crystal	space group	system	functional	remark	E_form [eV]
MoPd2Ge3	Pmc21	neutral Pd-on-Ge antisite (next to 2 Ge, 1 Mo and 5 Pd), 24-atom cell, from the pure elements	hybrid DFT (HSE06)	doubtful: it includes the strain energy of another functional's geometry	1.49
Cd4S5Te3Zn4	P3m1, no. 156	neutral vacancy on the Zn sublattice (next to 3 S and 1 Te), relative to the pure elements, supercell of 48 atoms	MACE-MPA-0 (machine-learned potential)	-	2.19
La4MgZn	P4/mmm, no. 123	neutral vacancy on the Zn sublattice, relative to the pure elements, supercell of 24 atoms	hybrid DFT (HSE06)	doubtful: it includes the strain energy of another functional's geometry	1.21
InPtRh2	P4/mmm, no. 123	neutral Pt-on-Rh antisite defect, relative to the pure elements, supercell of 32 atoms	r2SCAN+SOC	-	-0.19
Ge5Sn	P3m1, no. 156	neutral Sn-on-Ge antisite defect (site 5 of 10), tin-rich, 48 atoms/cell	MACE-MPA-0 (machine-learned potential)	-	0.16
Cd2SSe	R3m	neutral Se-on-S antisite (site 1 of 4), 48-atom cell, from the pure elements	DFT (PBEsol)	-	0.13
Rh3Cu	C2/m	neutral Cu vacancy, 32-atom cell, Cu-rich	MACE-MPA-0 (machine-learned potential)	-	1.57
Al3AsGa5Sb7	Pmm2, no. 25	neutral vacancy on the Ga sublattice (site 2 of 3), relative to the pure elements, supercell of 32 atoms	DFT (LDA)	doubtful: it includes the strain energy of another functional's geometry	2.07
YRuIn5	P4/mmm	neutral Y interstitial, 28-atom cell, from the pure elements	vdW-DF3-opt1	doubtful: it includes the strain energy of another functional's geometry	-0.49
AlK3O3	C2/m, no. 12	neutral vacancy on the K sublattice (site 2 of 3), relative to the pure elements, supercell of 28 atoms	r2SCAN+rVV10	-	3.55
Ca2Se4SrY	P2/m, no. 10	neutral vacancy on the Ca sublattice (site 2 of 2), relative to the pure elements, supercell of 32 atoms	MS0	doubtful: it includes the strain energy of another functional's geometry	1.60
CuGe2Ta	P4/nmm, no. 129	neutral vacancy on the Ta sublattice, relative to the pure elements, supercell of 32 atoms	DFT (r2SCAN)	-	1.69
C3Si2Zr	Pmm2, no. 25	neutral vacancy on the C sublattice (site 4 of 4), relative to the pure elements, supercell of 48 atoms	SCAN	doubtful: it includes the strain energy of another functional's geometry	3.52
Ca2HfZrSb4	P2/m	neutral Zr-on-Hf antisite, 32-atom cell, from the pure elements	revTPSS	doubtful: it includes the strain energy of another functional's geometry	-0.37
N4NbW2Zr	P-6m2, no. 187	neutral W-on-Nb antisite defect, relative to the pure elements, supercell of 32 atoms	SevenNet-0 (machine-learned potential)	-	1.88
Ba3MoO9Ti2	P-3m1, no. 164	neutral vacancy on the O sublattice (next to 1 Mo and 1 Ti), relative to the pure elements, supercell of 30 atoms	DFT (r2SCAN)	-	6.06